formula	space group	case	theory	remark	result
TaB2	P6/mmm	Be on Ta's site	PBEsol on r2SCAN geometries	not checked against measurements	defect formation energy of dissolved Be, chemical potentials fixed by bulk Be and bulk Ta 2.05 eV
Ti2AlN	P63/mmc	Au on Ti's site	PBEsol on r2SCAN geometries	not checked against measurements	defect formation energy of dissolved Au, chemical potentials fixed by bulk Au and bulk Ti 2.92 eV
HfC	Fm-3m, cubic	Sn dopant on a Hf site	PBEsol on r2SCAN geometries	not checked against measurements	defect formation energy of dissolved Sn, chemical potentials fixed by bulk Sn and bulk Hf 6.06 eV
LaAlO3 (amorphous)	-	one H2O molecule, at one cell's lowest site, centred 2.27 Å from the nearest atom of the undisturbed glass, closest contact H to O 1.53 Å	r2SCAN+rVV10	not checked against measurements; a learned potential made the glass; for the intact gas, which may also react with the glass	dissolution energy (referenced to the free gas, negative if favorable) -1.06 eV; zero-point vibrational energy (ZPVE) correction to the solution energy 0.11 eV